formula; symmetry; system; functional; theoretical lowest direct bandgap [eV]; measured
AgLaOS; P3m1; -; GW (G0W0@PBE); 0.909; -
K2TaNbO6; Fm-3m; -; PW91; 1.838; -
Bi2Se3; Pnma; (010) in-plane biaxial strain of -2.4%, no out-of-plane cell relaxation; DFT (LDA); 0.761; unstrained Bi2Se3 (tetradymite, R-3m): band gap = 0.27 eV (298 K)
ordered Ge0.5Si0.5O2; Cmmm; -; GW (G0W0@PBE); 5.551; -
Cd3ZnTe2Se2; Cmm2; -; DFT (LDA); 0.211; -
Zr7Ba2O16; R-3; -; HSE06@PBE; 5.965; -
ordered Sn0.5Si0.5C; P3m1; -; DFT (PBEsol); 1.974; -
MoS2; -; sheet, +3% uniaxial strain along a shortest lattice vector; hybrid DFT (HSE06); 2.006; -